DFT results

crystal, space group, method, D(EF) with spin-orbit interaction [per eV per atom]
LiBaPu2Br8, P2/m, r2SCAN+rVV10, 0.50
LaPt3Ge, I4mm, r2SCAN, 0.57